DFT results

M-YTaO4 in C2/c, 300 K; DFT (r2SCAN); a-axis lattice thermal conductivity of a single 100 nm grain 4.7 W m⁻¹ K⁻¹; κL ∥ b (within one 100 nm grain) 3.1 W m⁻¹ K⁻¹; κL ∥ c (within one 100 nm grain) 4.7 W m⁻¹ K⁻¹
ZnAlPS in R3m; DFT (r2SCAN); isochoric specific heat capacity (298 K) 0.551 J g⁻¹ K⁻¹
Sr2Ag2TeSeF2 in P4mm; DFT (r2SCAN); Ag RMS displacement per axis at 298 K 0.148 angstrom; Sr RMS displacement per axis at 298 K 0.101 angstrom; Te RMS displacement per axis at 298 K 0.103 angstrom; Se RMS displacement per axis at 298 K 0.104 angstrom; F RMS displacement per axis at 298 K 0.108 angstrom
Na2Cu2ZrS4 in C2/m; DFT (r2SCAN) (remark: without LO-TO splitting); maximum zone-center phonon frequency (no LO-TO splitting) 334 cm-1
orthorhombic PdGe; DFT (r2SCAN); average linear CTE at 100 K 8.8 ppm/K; average linear CTE at 200 K 11.7 ppm/K; average linear CTE at room temperature 12.4 ppm/K; average linear CTE at 400 K 12.6 ppm/K; average linear CTE at 500 K 12.8 ppm/K; average linear CTE at 700 K 12.9 ppm/K
Co3S4 in Fd-3m; r²SCAN and HSE06; ε(0) 12.7
TeSO4 in Ima2, conduction electrons; r²SCAN+SOC; 300 K Seebeck coefficient when doped to 1e+18 carriers per cubic centimeter -622 uV/K; 300 K Seebeck coefficient when doped to 1e+19 carriers per cubic centimeter -424 uV/K; 300 K Seebeck coefficient when doped to 1e+20 carriers per cubic centimeter -229 uV/K; 300 K Seebeck coefficient when doped to 1e+21 carriers per cubic centimeter -65 uV/K
CsSmMnSe3 in Cmcm, 600 K; r²SCAN+rVV10; phonon frequency below which 50% of the heat is carried for a grain size of 100 nm 47 cm-1; phonon frequency below which 90% of the heat is carried for a grain size of 100 nm 140 cm-1